* α-cristobalite SiO2(101) with 4.9 single silanols per nm², C atom (in C4H11NSi; bonded to 2 H, N and C; one of 2 alike) of the adsorbed product of the step O-SiH2(NEt2)* + H → O-SiH(NEt2)* + H2 (earlier: SiH2(NEt2)2 binds at O-H and loses NEt2 as HNEt2), coverage 0.61 per nm²: HSE06 ΔSCF on r²SCAN+rVV10 geometries (remark: its lab check passed, but had no case like this; the product may have lower forms) C 1s binding energy (referenced to the vacuum level of the adsorbate-free surface, calibrated to one measured line) 291.22 eV